Computed values

HSE06 on r2SCAN+rVV10 geometries run on Gd substituting for Zr at the 180° domain wall on (010) in ferroelectric orthorhombic (Pca2_1) ZrO₂, with the tetragonal pattern reversed and the polar layers in register, which is locally Pbca, charge -1, defect at (0, 0, 0) of the non-polar parent's cell, one defect per 54 Å² of wall (remark: not checked against measurements; uncorrected for its images' field, which can attract the wall) finished: domain-wall binding energy of the defect (positive = bound) = 0.057 eV, unsigned energy difference of the defect between the two domains = 0.001 eV
r2SCAN+rVV10 run on Gd substituting for Hf at the 180° domain wall on (100) in ferroelectric orthorhombic (Pca2_1) Hf₀.₅Zr₀.₅O₂, with the tetragonal pattern reversed and the polar layers in register, cations ordered in planes that alternate along c, charge -1, defect at (0, 0, 0) of the non-polar parent's cell, one defect per 51 Å² of wall (remark: not checked against measurements; uncorrected for its images' field, which can attract the wall) finished: domain-wall binding energy of the defect (positive = bound) = 0.181 eV, unsigned energy difference of the defect between the two domains = 0.003 eV
LDA on r2SCAN+rVV10 geometries run on Y substituting for Hf at the 180° domain wall on (010) in ferroelectric orthorhombic (Pca2_1) HfO₂, with the tetragonal pattern kept and the polar layers in register, at -1% biaxial strain across the polar axis, charge -1, defect at (0, 0, 0) of the non-polar parent's cell, one defect per 53 Å² of wall (remark: not checked against measurements; the wall is held partway through a step, so it depends on the defects' spacing; uncorrected for its images' field, which can attract the wall) finished: domain-wall binding energy of the defect (positive = bound) = 0.239 eV
r2SCAN+rVV10 run on yttrium replacing zirconium paired with a vacancy of oxygen at the 180-degree domain wall on (010) in polar orthorhombic (Pca21) ZrO₂, with the tetragonal pattern kept and the polar layers in register, charge +1, defect at (0, 0, 0) and (0.25, -0.25, 0.25) of the non-polar parent's cell, 3-fold O site, one defect per 54 Å² of wall (remark: not checked against measurements; the defect's form is only metastable; the wall slides freely from some places; uncorrected for its images' field, which can attract the wall) finished: domain-wall binding energy of the defect (positive = bound) = 0.453 eV
PBEsol on r2SCAN+rVV10 geometries run on a proton bound to O at the 180° domain wall on (010) in polar orthorhombic (Pca21) HfO2, with the tetragonal pattern reversed and the polar layers in register, which is locally Pbca, charge +1, defect at (0.25, 0.75, 0.25) of the non-polar parent's cell, 3-fold O site, one defect per 53 Å² of wall (remark: not checked against measurements; uncorrected for its images' field, which can attract the wall) finished: domain-wall binding energy of the defect (positive = bound) = 0.013 eV, unsigned energy difference of the defect between the two domains = 0.000 eV
r2SCAN on r2SCAN+rVV10 geometries run on Ti in place of Hf at the 180° domain wall on (100) in polar orthorhombic (Pca21) Hf0.5Zr0.5O2, with the tetragonal pattern reversed and the polar layers in register, cations ordered in planes that alternate along c, charge 0, defect at (0, 0, 0) of the non-polar parent's cell, one defect per 51 Å² of wall (remark: not checked against measurements; the wall slides freely from some places; the wall is held partway through a step, so it depends on the defects' spacing) finished: domain-wall binding energy of the defect (positive = bound) = 0.126 eV
PBEsol on r2SCAN+rVV10 geometries run on wurtzite AlN with Sc on an Al site paired with a vacant N site at the 180° domain wall on (112̄0), the armchair inversion boundary, charge +1, defect at (0.333, 0.667, 0) and (0.333, 0.667, -0.5) of the non-polar parent's cell, one defect per 107 Å² of wall (remark: not checked against measurements; uncorrected for its images' field, which can attract the wall) finished: domain-wall binding energy of the defect (positive = bound) = 0.199 eV, unsigned energy difference of the defect between the two domains = 0.181 eV
LDA on r2SCAN+rVV10 geometries run on La substituting for Zr at the 180° domain wall on (010) in ferroelectric orthorhombic (Pca2_1) ZrO₂, with the tetragonal pattern reversed and the polar layers in register, which is locally Pbca, charge -1, defect at (0, 0, 0) of the non-polar parent's cell, one defect per 54 Å² of wall (remark: not checked against measurements; uncorrected for its images' field, which can attract the wall) finished: domain-wall binding energy of the defect (positive = bound) = 0.071 eV, unsigned energy difference of the defect between the two domains = 0.000 eV
r2SCAN on r2SCAN+rVV10 geometries run on scandium replacing aluminum paired with oxygen replacing nitrogen at the 180-degree domain wall on (213̄0) in wurtzite AlN, an IDB* with a kink every 2½ cells, whose step moves those kinks, charge +1, defect at (0.333, 0.667, 0) and (-0.333, 0.333, 0) of the non-polar parent's cell, one defect per 123 Å² of wall (remark: not checked against measurements; uncorrected for its images' field, which can attract the wall) finished: domain-wall binding energy of the defect (positive = bound) = 0.199 eV, unsigned energy difference of the defect between the two domains = 0.000 eV
LDA on r2SCAN+rVV10 geometries run on Cr replacing Al at the 180° (213̄0) DW in wurtzite-phase AlN, an IDB* with a kink every 2½ cells, whose step moves those kinks, charge 0, one defect per 82 Å² of wall (remark: not checked against measurements; one structure has almost no gap) finished: domain-wall binding energy of the defect (positive = bound) = 0.231 eV, unsigned energy difference of the defect between the two domains = 0.001 eV
PBEsol on r2SCAN+rVV10 geometries run on N substituting for O at the 180° domain wall on (010) in ferroelectric orthorhombic (Pca2_1) ZrO₂, with the tetragonal pattern reversed and the polar layers in register, which is locally Pbca, charge -1, defect at (0.25, 0.25, 0.25) of the non-polar parent's cell, 4-fold O site, one defect per 54 Å² of wall (remark: not checked against measurements; uncorrected for its images' field, which can attract the wall) finished: domain-wall binding energy of the defect (positive = bound) = 0.010 eV, unsigned energy difference of the defect between the two domains = 0.000 eV
r2SCAN+rVV10 run on missing O atom at the (010) 180° domain wall of ferroelectric orthorhombic Hf₀.₅Zr₀.₅O₂ (space group Pca2₁), with the tetragonal pattern kept and the polar layers in register, cations ordered in planes that alternate along c, charge +2, defect at (0.25, 0.25, 0.25) of the non-polar parent's cell, 4-fold O site, one defect per 53 Å² of wall (remark: not checked against measurements; the wall slides freely from some places; uncorrected for its images' field, which can attract the wall) finished: domain-wall binding energy of the defect (positive = bound) = 0.773 eV
r2SCAN+rVV10 run on boron replacing aluminum paired with oxygen replacing nitrogen at the 180-degree domain wall on (112̄0) in wurtzite AlN, the armchair inversion boundary, charge +1, defect at (0.333, 0.667, 0) and (-0.333, 0.333, 0) of the non-polar parent's cell, one defect per 107 Å² of wall (remark: not checked against measurements; uncorrected for its images' field, which can attract the wall) finished: domain-wall binding energy of the defect (positive = bound) = 0.451 eV, unsigned energy difference of the defect between the two domains = 0.000 eV
r2SCAN on r2SCAN+rVV10 geometries run on Al in place of Hf at the 180° domain wall on (100) in polar orthorhombic (Pca21) HfO2, with the tetragonal pattern kept and the polar layers in register, charge -1, defect at (0.5, 0, 0.5) of the non-polar parent's cell, one defect per 51 Å² of wall (remark: not checked against measurements; the wall slides freely from some places; the fixed cell favours places midway through a step; the wall is held partway through a step, so it depends on the defects' spacing; uncorrected for its images' field, which can attract the wall) finished: domain-wall binding energy of the defect (positive = bound) = 0.491 eV
HSE06 on r2SCAN+rVV10 geometries run on La in place of Hf at the 180° domain wall on (010) in polar orthorhombic (Pca21) HfO2, with the tetragonal pattern reversed and the polar layers in register, which is locally Pbca, charge -1, defect at (0, 0, 0) of the non-polar parent's cell, one defect per 53 Å² of wall (remark: not checked against measurements; uncorrected for its images' field, which can attract the wall) finished: domain-wall binding energy of the defect (positive = bound) = 0.079 eV, unsigned energy difference of the defect between the two domains = 0.001 eV
HSE06 on r2SCAN+rVV10 geometries run on missing O atom at the (100) 180° domain wall of ferroelectric orthorhombic HfO₂ (space group Pca2₁), with the tetragonal pattern kept and the polar layers in register, charge 0, defect at (0.25, 0.75, 0.25) of the non-polar parent's cell, 3-fold O site, one defect per 51 Å² of wall (remark: not checked against measurements; the fixed cell favours places midway through a step) finished: domain-wall binding energy of the defect (positive = bound) = 0.098 eV
r2SCAN on r2SCAN+rVV10 geometries run on La substituting for Hf at the 180° domain wall on (100) in ferroelectric orthorhombic (Pca2_1) Hf₀.₅Zr₀.₅O₂, with the tetragonal pattern reversed and the polar layers in register, cations ordered in planes that alternate along c, charge -1, defect at (0, 0, 0) of the non-polar parent's cell, one defect per 51 Å² of wall (remark: not checked against measurements; the wall slides freely from some places; uncorrected for its images' field, which can attract the wall) finished: domain-wall binding energy of the defect (positive = bound) = 0.375 eV
PBEsol on r2SCAN+rVV10 geometries run on interstitial proton attached to O at the 180° domain wall lying in the (100) plane of the polar o-phase (Pca2₁) of ZrO₂, with the tetragonal pattern reversed and the polar layers in register, charge +1, defect at (0.25, 0.75, 0.25) of the non-polar parent's cell, 3-fold O site, one defect per 51 Å² of wall (remark: not checked against measurements; uncorrected for its images' field, which can attract the wall) finished: domain-wall binding energy of the defect (positive = bound) = 0.307 eV, unsigned energy difference of the defect between the two domains = 0.002 eV
r2SCAN on r2SCAN+rVV10 geometries run on Mg substituting for Hf at the 180° domain wall on (010) in ferroelectric orthorhombic (Pca2_1) HfO₂, with the tetragonal pattern reversed and the polar layers in register, which is locally Pbca, charge -2, defect at (0, 0, 0) of the non-polar parent's cell, one defect per 53 Å² of wall (remark: not checked against measurements; uncorrected for its images' field, which can attract the wall) finished: domain-wall binding energy of the defect (positive = bound) = 0.041 eV, unsigned energy difference of the defect between the two domains = 0.001 eV
PBEsol on r2SCAN+rVV10 geometries run on O replacing N at the 180° (213̄0) DW in wurtzite-phase AlN, an IDB* with a kink every 2½ cells, whose step moves those kinks, charge +1, one defect per 82 Å² of wall (remark: not checked against measurements; uncorrected for its images' field, which can attract the wall) finished: domain-wall binding energy of the defect (positive = bound) = 0.136 eV, unsigned energy difference of the defect between the two domains = 0.000 eV
r2SCAN on r2SCAN+rVV10 geometries run on nitrogen on the oxygen sublattice at the 180-degree (112̄0) domain wall in R3c-phase LiNbO₃, the Y wall, charge -1, defect at (0.875, 0.25, 0.625) of the non-polar parent's rhombohedral cell, one defect per 82 Å² of wall (remark: not checked against measurements; uncorrected for its images' field, which can attract the wall) finished: domain-wall binding energy of the defect (positive = bound) = 0.083 eV, unsigned energy difference of the defect between the two domains = 0.000 eV
PBEsol on r2SCAN+rVV10 geometries run on Y substituting for Hf at the 180° domain wall on (110) in ferroelectric orthorhombic (Pca2_1) Hf₀.₅Zr₀.₅O₂, with the tetragonal pattern reversed and the polar layers in register, cations ordered in planes that alternate along c, charge -1, defect at (0, 0, 0) of the non-polar parent's cell, one defect per 74 Å² of wall (remark: not checked against measurements; uncorrected for its images' field, which can attract the wall) finished: domain-wall binding energy of the defect (positive = bound) = 0.039 eV, unsigned energy difference of the defect between the two domains = 0.001 eV
HSE06 on r2SCAN+rVV10 geometries run on N substituting for O at the 180° domain wall on (010) in ferroelectric orthorhombic (Pca2_1) HfO₂, with the tetragonal pattern kept and the polar layers in register, at -1% biaxial strain across the polar axis, charge -1, defect at (0.25, 0.75, 0.25) of the non-polar parent's cell, 3-fold O site, one defect per 53 Å² of wall (remark: not checked against measurements; the wall slides freely from some places; the wall is held partway through a step, so it depends on the defects' spacing; uncorrected for its images' field, which can attract the wall) finished: domain-wall binding energy of the defect (positive = bound) = 0.290 eV
r2SCAN on r2SCAN+rVV10 geometries run on V_Ga–O_N at the 180° (101̄0) DW in w-GaN, the zigzag inversion boundary IDB*, charge -2, defect at (0.333, 0.667, 0) and (0.333, 0.667, -0.5) of the non-polar parent's cell, one defect per 99 Å² of wall (remark: not checked against measurements; the defect partly reverses its neighbours; uncorrected for its images' field, which can attract the wall) finished: domain-wall binding energy of the defect (positive = bound) = 0.167 eV, unsigned energy difference of the defect between the two domains = 0.995 eV
r2SCAN on r2SCAN+rVV10 geometries run on C replacing N at the 180° (101̄0) DW in wurtzite-phase AlN, the zigzag inversion boundary IDB*, charge -1, one defect per 93 Å² of wall (remark: not checked against measurements; uncorrected for its images' field, which can attract the wall) finished: domain-wall binding energy of the defect (positive = bound) = 0.035 eV, unsigned energy difference of the defect between the two domains = 0.000 eV
r2SCAN on r2SCAN+rVV10 geometries run on Al substituting for Zr at the 180° domain wall on (100) in ferroelectric orthorhombic (Pca2_1) ZrO₂, with the tetragonal pattern reversed and the polar layers in register, charge -1, defect at (0, 0, 0) of the non-polar parent's cell, one defect per 51 Å² of wall (remark: not checked against measurements; the wall slides freely from some places; the wall is held partway through a step, so it depends on the defects' spacing; uncorrected for its images' field, which can attract the wall) finished: domain-wall binding energy of the defect (positive = bound) = 0.225 eV
PBEsol on r2SCAN+rVV10 geometries run on molybdenum on the niobium sublattice at the 180-degree (112̄0) domain wall in R3c-phase LiNbO₃, the Y wall, charge +1, defect at (0.5, 0.5, 0.5) of the non-polar parent's rhombohedral cell, one defect per 82 Å² of wall (remark: not checked against measurements; uncorrected for its images' field, which can attract the wall) finished: domain-wall binding energy of the defect (positive = bound) = 0.025 eV, unsigned energy difference of the defect between the two domains = 0.003 eV
PBEsol on r2SCAN+rVV10 geometries run on Nb substituting for Hf at the 180° domain wall on (100) in ferroelectric orthorhombic (Pca2_1) HfO₂, with the tetragonal pattern kept and the polar layers in register, charge +1, defect at (0, 0, 0) of the non-polar parent's cell, one defect per 51 Å² of wall (remark: not checked against measurements; the fixed cell favours places midway through a step; uncorrected for its images' field, which can attract the wall) finished: domain-wall binding energy of the defect (positive = bound) = 0.072 eV
r2SCAN on r2SCAN+rVV10 geometries run on F in place of O at the 180° domain wall on (010) in polar orthorhombic (Pca21) Hf0.5Zr0.5O2, with the tetragonal pattern kept and the polar layers in register, cations ordered in planes that alternate along c, charge +1, defect at (0.25, 0.75, 0.25) of the non-polar parent's cell, 3-fold O site, one defect per 53 Å² of wall (remark: not checked against measurements; uncorrected for its images' field, which can attract the wall) finished: domain-wall binding energy of the defect (positive = bound) = -0.003 eV, unsigned energy difference of the defect between the two domains = 0.008 eV
r2SCAN on r2SCAN+rVV10 geometries run on Zn replacing Al at the 180° (101̄0) DW in wurtzite-phase AlN, the zigzag inversion boundary IDB*, charge -1, one defect per 93 Å² of wall (remark: not checked against measurements; uncorrected for its images' field, which can attract the wall) finished: domain-wall binding energy of the defect (positive = bound) = 0.047 eV, unsigned energy difference of the defect between the two domains = 0.000 eV
r2SCAN on r2SCAN+rVV10 geometries run on Zr in place of Hf at the 180° domain wall on (100) in polar orthorhombic (Pca21) HfO2, with the tetragonal pattern reversed and the polar layers in register, charge 0, defect at (0, 0, 0) of the non-polar parent's cell, one defect per 51 Å² of wall (remark: not checked against measurements) finished: domain-wall binding energy of the defect (positive = bound) = 0.036 eV, unsigned energy difference of the defect between the two domains = 0.000 eV
r2SCAN on r2SCAN+rVV10 geometries run on Nb replacing Ga at the 180° (213̄0) DW in wurtzite-phase GaN, an IDB* with a kink every 2½ cells, whose step moves those kinks, charge +2, one defect per 87 Å² of wall (remark: not checked against measurements; uncorrected for its images' field, which can attract the wall) finished: domain-wall binding energy of the defect (positive = bound) = 0.198 eV, unsigned energy difference of the defect between the two domains = 0.000 eV